Calculated properties

| crystal | space group | system | functional | remark | result |
|---|---|---|---|---|---|
| formation of SiH3(OH) and SiF(OH)2(CH2CH2CF3) from HF and Si(OH)2(OSiH3)(CH2CH2CF3) in aqueous solution | - | undissociated molecules at 1 mol/L in pure water, no explicit solvent | r2SCAN-D4/SMD//B3LYP-D4 | checked against only a few measurements; the continuum hydrates HF too weakly | Gibbs energy of reaction at 25 °C -33.3 kJ/mol |
| bixbyite In2O3 | Ia-3, cubic | point defect B_In, on the 24d site with 6 O neighbours at a mean 2.19 Å | r2SCAN with HSE06 band edges + a polaron self-interaction correction | the carriers may be the host's own; a charge may not be stable; the host's gap may be too narrow; the carriers probably lie mostly on the host's atoms | transition level above valence band (+2/+1) 0.93 eV; transition level below conduction band (+2/+1) 1.68 eV |
| H-adsorbed Ru(0001) (θ = 5.3 H/nm², initially adsorbate-free surface) | - | 0.76 nm² cell | r2SCAN+rVV10 | - | number of broken back bonds in the cell 0.0 |
| nitrided SiO2 on Si0.75Ge0.25(110) strained to Si | - | model's 4 Si atoms bonded to two N and two O in the amorphous SiO2 in a stack | PBEsol on HSE06 geometries | atoms' shifts narrowly missed their lab check; one small model of the interface; the frozen core made Si's shifts 12% too large in test molecules; includes this model's interface dipole | mean initial-state Si 2p binding-energy shift (relative to the mean line inside the Si0.75Ge0.25) 1.02 eV; lowest initial-state Si 2p binding-energy shift (relative to the mean line inside the Si0.75Ge0.25) 0.67 eV; highest initial-state Si 2p binding-energy shift (relative to the mean line inside the Si0.75Ge0.25) 1.21 eV |
| amorphous InGaO_x (In/Ga = 1/2) | - | O atom (bonded to 1 In and 2 Ga; 3.32 Å from the defect) at an O vacancy (charge +2; the missing O was bonded to 4 In; nearest metals In at 2.0 Å, In at 2.2 Å, In at 2.5 Å, Ga at 3.2 Å and In at 3.5 Å) | r²SCAN | not checked against measurements; a learned potential made the glass; includes a lasting rearrangement of the glass; without the cell's charged background, about 0.2 eV higher per unit of positive charge; with the core hole its sign may differ | initial-state O 1s binding-energy shift (relative to its element's mean in the defect-free film) 0.23 eV; initial-state O 1s binding-energy shift (relative to the same atom without the defect) 0.07 eV |
| short-circuited SrRuO3/BaTiO3/SrRuO3 (001) capacitor with a tetragonal P4mm film and SrO-terminated electrodes | - | 17 cation planes thick, ending in TiO2, cubic perovskite SrRuO3 strained to fit the film, abrupt single-domain model | LDA on r2SCAN+rVV10 geometries | the same calculation in HSE06 missed its lab check; a band edge may be pinned at the Fermi level | electron barrier (interface that the polarization points away from) 0.78 eV; electron barrier (interface that the polarization points toward) 0.14 eV; hole barrier (interface that the polarization points away from) 0.98 eV; hole barrier (interface that the polarization points toward) 1.62 eV |
| In-Ga-Zn oxide (amorphous, 2:3:1 metal atomic ratio) | - | O atom (bonded to 1 In, 1 Ga and 1 Zn; to 1 In, 2 Ga and 1 Zn without the defect; 3.30 Å from the defect) at an O vacancy (charge +2; the missing O was bonded to 2 Ga and 1 Zn; nearest metals Zn at 1.6 Å, Ga at 2.4 Å, Ga at 2.7 Å, Zn at 3.5 Å and Ga at 3.5 Å) | LAK on r2SCAN geometries | such values missed their lab check; a learned potential made the glass; the sign means little, as η is near 1 | quadrupole coupling C_Q of ¹⁷O 1.41 MHz |
| Al0.67Sc0.33N (wurtzite), Gd content 12.5% of cation sites | - | stress-free, one quasi-random Al26Sc16Gd6N48 cell | DFT-LDA | - | longitudinal sound speed along c at open circuit 7.38 km/s |